According to HSE06 at r2SCAN's lattice, the carbon-lanthanum pair (CO–LaHf) in monoclinic HfO2 (charge 0, at a 4-fold site of O, C1 symmetry, local vibrational mode: the highest of 2, mainly a stretch of O-C) (remark: its lab check passed, but had no case like this) has a harmonic wavenumber of 1078 cm-1. At the ωB97M-V//ωB97X-D3(BJ) level, the gas-phase dissociative electron attachment e⁻ + SePh2 → SePh + Ph⁻ (remark: not checked against measurements) shows a thermochemical threshold energy at 0 K of 1.92 eV. At the HSE06 ΔSCF on r2SCAN+rVV10 geometries level, a surface O atom (bonded to H and Zn, and to B of the adsorbate; donating an H bond to O; 0.6 Å above the adsorbate-free surface's top heavy atom) beside reacted B2H6 (rearranged) on hydroxylated (0001) slab of wurtzite ZnO (bridging OH: 5.6 nm⁻²) (coverage 0.92 per nm²) (remark: its lab check passed, but had no case like this; the slab has an unscreened polarization field; the slab's own field lowers the top's lines by roughly 0.2 eV against the substrate's; other products may be lower) shows a core-level O 1s binding energy (from the vacuum level of the adsorbate-free surface, calibrated to one measured line) of 534.68 eV and a core-level O 1s binding-energy shift (relative to the substrate's own line) of 1.57 eV. At the HSE06 hybrid DFT level, gallium on the tin site (GaSn) in ordered inverse spinel Zn2SnO4 (space group P4122) (remark: the host's gap may be too narrow; not checked against measurements) shows a transition level above valence band (+1/-1) of 0.91 eV and a transition level below conduction band (+1/-1) of 2.40 eV. According to r2SCAN+rVV10, initially bare α-quartz SiO2(0001), closed by siloxane bridges, after replacing 1.4 O per nm² by S (1.44 nm² cell) has a number of broken back bonds in the cell of 0. According to PBEsol on HSE06 geometries, the calcium-chlorine pair (CaAl–ClO) in corundum (Al2O3) (charge +2, spin 1, about C1 symmetry, nucleus: Al with 6 O at 1.80 to 2.11 Å, 5.9 Å from the atom with the most spin) has a net spin on the atom (in its Voronoi cell) of -0.002 electrons. According to HSE06-D3(BJ)//r2SCAN+rVV10, the etch step (*Ge)3Ge(OH) + H2O(g) + NH3(g) → (*Ge)2Ge(OH)2 + *GeH + NH3(g) (H2O breaking the Ge-Ge back bond, with NH3 as the proton's relay) on H-Ge(111) surface with each top Ge atom singly terminated (1.25 nm² cell) (remark: its k-points omit Γ, so the gap may be too wide) has a calculated gap of the thin slab with its surface states (before the step) of 1.82 eV, a highest occupied level of the slab (before the step, relative to vacuum) of -4.94 eV, a lowest unoccupied level of the slab (before the step, relative to vacuum) of -3.12 eV, a calculated gap of the thin slab with its surface states (at the transition state) of 1.77 eV, a calculated gap of the thin slab with its surface states (after the step, with any gaseous product gone) of 1.88 eV and a highest occupied level of the slab (after the step, with any gaseous product gone, relative to vacuum) of -5.04 eV. According to LAK ΔSCF on r2SCAN geometries, an Al atom (bonded to 1 O at 1.90 Å and 7 Ti at 2.61 to 3.11 Å; 3.2 Å from the defect's centre; in the electrode's outer plane) at Al on Hf's site (2.9 Å into the amorphous HfO2 from the electrode's outer plane) in a stack of amorphous HfO2 between Ti3AlC(001) electrodes (remark: atoms' shifts narrowly missed their lab check; one small model of the interface; includes a wider rearrangement of the stack; the stack's own moments are left out; the frozen core made Al's shifts 12% off in test molecules) has a core-level Al 2p binding-energy shift (relative to the same atom without the defect) of 0.89 eV.